Computed values

When one impact of a neutral 25 eV Ar atom on fluorinated m-HfO2(-111) holding 18.3 F/nm², after 2.3/nm² exchanges of O for 2 F (normal incidence, impact parameter 1.32 Å to F (1.0 Å above the top) and 0.56 Å to Hf (0.5 Å below the top), slab at 0 K) is calculated with r2SCAN molecular dynamics (remark: the total energy wasn't well conserved; one trajectory, not a mean), the kinetic energy of the atoms that stay (at the run's end, after 545 fs) is 3.96 eV, the gain in potential energy (at the run's end, after 545 fs) is 5.64 eV and the energy carried off by the damping that stands for the surrounding solid (at the run's end, after 545 fs) is 5.17 eV.

When one impact of a neutral 50 eV Ar atom on clean (100)-oriented copper surface (impacting along the normal, in-plane distances 0.95 Å and 1.75 Å from two uppermost Cu atoms, at 0 K) is calculated with r2SCAN molecular dynamics (remark: one trajectory, not a mean), the kinetic energy of the atoms that stay (at the run's end, after 652 fs) is 6.58 eV, the gain in potential energy (at the run's end, after 652 fs) is 8.65 eV and the energy carried off by the damping that stands for the surrounding solid (at the run's end, after 652 fs) is 33.50 eV.

When one impact of a neutral 80 eV Ar atom on graphite (0001) (incident along the surface normal, impact point 0.1 Å from the centre of the widest gap among the topmost atoms, path 1.32 Å from one top C and 1.36 Å from another top C, substrate at 0 K) is calculated with r2SCAN molecular dynamics (remark: the whole top sheet rose, which only so small a cell allows; one trajectory, not a mean), the kinetic energy of the atoms that stay (at the run's end, after 701 fs) is 32.84 eV, the gain in potential energy (at the run's end, after 701 fs) is 28.87 eV and the energy carried off by the damping that stands for the surrounding solid (at the run's end, after 701 fs) is 19.70 eV.

When one impact of a neutral 25 eV Ar atom on α-cristobalite SiO2(101) bearing 4.9 Si–H bonds per nm² (vertical incidence, aimed 0.1 Å from the highest Si, line passing 0.68 Å from an H at z = +1.3 Å and 0.10 Å from an Si at z = 0 (z up from the top), slab 0 K) is calculated with r2SCAN molecular dynamics (remark: the total energy wasn't well conserved; one trajectory, not a mean), the kinetic energy of the atoms that stay (at the run's end, after 347 fs) is 7.18 eV, the gain in potential energy (at the run's end, after 347 fs) is 6.90 eV and the energy carried off by the damping that stands for the surrounding solid (at the run's end, after 347 fs) is 10.35 eV.